First-principles data

r2SCAN predicts that Al_B in scandium nickel boride Sc₂Ni₆B (Fm3̄m) (1/4 substitution) has a lattice constant a of 7.601 Å, a mean distance from the doped site to its 6 nearest neighbours of 2.271 Å and a change in volume per atom of 3.688 %.
r2SCAN predicts that W_Zr in hafnium zirconium nickel germanide HfZrNi₂Ge₄ (P4mm) (1/4 substitution) has a lattice constant a of 3.761 Å, a lattice constant c of 8.859 Å, a mean distance from the doped site to its 12 nearest neighbours of 2.846 Å and a change in volume per atom of -1.974 %.
r2SCAN+rVV10 gives Re_As (6-fold site) in As₂Se₃ (C2/m) (1/12 substitution) a lattice constant a of 13.50 Å, a lattice constant b of 3.740 Å, a lattice constant c of 9.455 Å, a mean distance from the doped site to its 6 nearest neighbours of 2.529 Å and a change in volume per atom of -1.870 %.
r2SCAN predicts that Ge substituting for In (site 1 of 2) in bixbyite In2O3 (Ia-3) (1 in 16) has a lattice constant a of 10.12 Å, a mean distance from the doped site to its 6 nearest neighbours of 1.950 Å and a change in volume per atom of -1.095 %.
r2SCAN predicts that InGa2As3 (Pmm2) has a lattice constant a of 4.104 Å, a lattice constant b of 12.34 Å and a lattice constant c of 5.819 Å.
r2SCAN predicts that I_Se in Al₃AgAs₂Se₂ (P4̄m2) (12.5% I doping) has a lattice constant a of 4.036 Å, a lattice constant c of 11.94 Å, a mean distance from the doped site to its 4 nearest neighbours of 2.941 Å and a change in volume per atom of 2.164 %.
r2SCAN predicts that the calcium silver gallium nitride Ca₂AgGaN (P2₁/m) has a lattice constant a of 7.380 Å, a lattice constant b of 3.628 Å, a lattice constant c of 8.130 Å, a density of 4.581 g/cm³, a mean distance to the nearest neighbour of 2.330 Å and a β of the conventional cell of 115.2 °.
r2SCAN predicts that AlV₄C₂P (P6̄m2) has a lattice constant a of 2.974 Å, a lattice constant c of 11.96 Å, a density of 5.178 g/cm³, a mean distance to the nearest neighbour of 2.162 Å and a shortest distance between two atoms of 2.010 Å.